DFT results

Q: What does DFT-r2SCAN give for Co1 Ni1 Pt2 Ti2 Zn2 [P$\bar{4}$m2]?
A: The ρλ figure of merit along the worst transport axis is 14.5 ×10⁻¹⁶ Ω m².

Q: What does DFT-r2SCAN give for Rh7 Sr3 Zn2 [R$\bar{3}$m]?
A: The ρλ figure of merit along the worst transport axis is 46.5 ×10⁻¹⁶ Ω m².

Task: estimate the DFT-r2SCAN result for V5Mo6Al [Cmmm].
Answer: ρλ figure of merit along the worst transport axis 16.5 ×10⁻¹⁶ Ω m² and current spin polarization 3 %

Task: estimate the DFT-r2SCAN result for V5B2Sb [I4/mcm].
Answer: ρλ figure of merit along the worst transport axis 37.6 ×10⁻¹⁶ Ω m²

Q: What does DFT-r2SCAN give for Cu5 La2 Zn12 [R$\bar{3}$m]?
A: The ρλ figure of merit along the worst transport axis is 18.0 ×10⁻¹⁶ Ω m².

Q: What does DFT-r2SCAN give for As1 Au5 Ba6 [Immm]?
A: The ρλ figure of merit along the worst transport axis is 31.5 ×10⁻¹⁶ Ω m².

Task: estimate the DFT-r2SCAN result for B2 Ba1 Pt6 [P6/mmm].
Answer: ρλ figure of merit along the worst transport axis 18.7 ×10⁻¹⁶ Ω m²

Q: What does DFT-r2SCAN give for IrPt5 [C2/m]?
A: The ρλ figure of merit along the worst transport axis is 8.22 ×10⁻¹⁶ Ω m².

Q: What does DFT-r2SCAN give for Ge2 Ru1 [C2/m]?
A: The ρλ figure of merit along the worst transport axis is 141 ×10⁻¹⁶ Ω m².

Q: What does DFT-r2SCAN give for MgCoRu2C [P4/mmm]?
A: The ρλ figure of merit along the worst transport axis is 19.4 ×10⁻¹⁶ Ω m².

Task: estimate the DFT-r2SCAN result for Co2 Fe1 [Cmmm].
Answer: ρλ figure of merit along the worst transport axis 9.02 ×10⁻¹⁶ Ω m² and current spin polarization 60 %

Q: What does DFT-r2SCAN give for Co1 Ta1 Ti4 [Cmmm]?
A: The ρλ figure of merit along the worst transport axis is 16.0 ×10⁻¹⁶ Ω m² and the current spin polarization is -12 %.

Q: What does DFT-r2SCAN give for Mn3Ga2Al2 [C2/m]?
A: The ρλ figure of merit along the worst transport axis is 29.2 ×10⁻¹⁶ Ω m².

Q: What does DFT-r2SCAN give for Al1 Ga3 Ir1 Sr1 [Pmma]?
A: The ρλ figure of merit along the worst transport axis is 31.1 ×10⁻¹⁶ Ω m².

Q: What does DFT-r2SCAN give for Cu3 Pt3 Ti2 [R32]?
A: The ρλ figure of merit along the worst transport axis is 31.7 ×10⁻¹⁶ Ω m².

Task: estimate the DFT-r2SCAN result for Y3IrCu2Al3 [P-62m].
Answer: ρλ figure of merit along the worst transport axis 14.8 ×10⁻¹⁶ Ω m²